Simulation summary

r²SCAN+rVV10 gives Pr4PdO7 (C2/m) an average electron effective mass of 0.54 m₀.

HSE06 with spin-orbit coupling where it matters, over all directions gives Ca7MgCd2O10 (Cm) (carriers: electrons) an average electron effective mass of 0.41 m₀.